Calculated properties

Compound	Method	d(Sc-Br) for the reacting bond of reactant 1 [Å]	Mayer bond order of the reacting Sc-Br bond in the first reactant	Hirshfeld atomic charge on scandium in reactant 1 [e]	r(Si-H) for the reacting bond of reactant 2 [Å]	Mayer bond order of the second reactant's reacting silicon–hydrogen bond	Hirshfeld (stockholder) charge of silicon in the second reactant [e]
the gas-phase ligand exchange ScBr3 + SiH(CH3)3 → ScHBr2 + SiBr(CH3)3	ωB97X-D3(BJ)	2.41	1.12	0.59	1.49	0.94	0.36